Within HSE06 ΔSCF on r2SCAN+rVV10 geometries, an I atom (bonded to Hf, and to Ge of the surface; I-Hf 2.86 Å, I-surface Ge 2.92 Å; one of 2 alike) of intact adsorbed HfI4 on bare Ge(100), with buckled dimers (p(2×2)) (coverage 0.78 per nm²) (remark: not checked against measurements) is found to have a core-level I 3d5/2 binding-energy shift (relative to I bonded to Hf in gaseous HfI4) of -1.60 eV. Within PBEsol ΔSCF on r2SCAN+rVV10 geometries, an I atom (bonded to Ti, and to Hf of the surface; one of 3 alike) of intact adsorbed TiI4 on hydroxylated monoclinic HfO2(-111), with 2.3 terminal OH and 2.3 bridging OH per nm² (coverage 0.76 per nm²) (remark: not checked against measurements; a bond of the surface opens) is found to have a core-level I 3d5/2 binding-energy shift (relative to I bonded to Ti in gaseous titanium tetraiodide) of -1.59 eV.